Computed values

r2SCAN predicts that an O atom (bonded to 1 In and 2 Ga; 3.02 Å from the defect) at interstitial H (charge -1; as H on metal; nearest metals Ga at 1.6 Å, Zn at 2.5 Å, Zn at 2.8 Å, Ga at 3.1 Å and Ga at 3.2 Å) in a-InGaZnO4 model prepared by cooling at 270 K/ps (remark: not checked against measurements; a learned potential made the glass; usually not the lowest form at this charge; without the cell's charged background, about 0.2 eV higher per unit of positive charge; with the core hole its sign may differ) has an initial-state O 1s binding-energy shift (relative to its element's mean in the defect-free film) of -0.34 eV and an initial-state O 1s binding-energy shift (relative to the same atom without the defect) of 0.02 eV.
RPBE-D3//r2SCAN+rVV10 predicts that Hf(NEtMe)4 adsorbed on Si(100)-(2×1), with one OH and one H on each dimer, and every OH on the same side of the row (adsorbed as the whole molecule, 0.42 per square nanometre) (remark: not checked against measurements; at best metastable, as a reacted form is lower in r2SCAN+rVV10) has an adsorption energy (negative if bound) of -0.87 eV.